Calculated properties

When CsGeSbCl₆ [P312, trigonal] is calculated with PBEsol, the lowest ω_opt(Γ) (< 0 if imaginary) is -77.90 cm⁻¹, the mean electronic dielectric constant ε_∞ is 3.397, the n_avg (long-wavelength limit, mean over directions) is 1.843 and the birefringence (n_e − n_o) is -0.242.